First-principles data

When Au_3 on θ-TaN(0001) terminated by 1 ML NH at the next N sites (most favorable adsorption geometry found, cluster unreacted with the surface) is calculated with RPBE (remark: the same calculation in r2SCAN+rVV10 missed its lab check; an idealized termination), the energy gain per atom on clustering of isolated adatoms (positive if clustering is favorable) is 0.72 eV, the E_(N−1) + E1 − EN (adsorbed clusters and isolated adatom) is 1.21 eV, the E_form per atom (vs. bulk metal) is 0.97 eV and the cluster binding energy per atom with respect to atoms in vacuum (> 0 if bound) is 1.48 eV.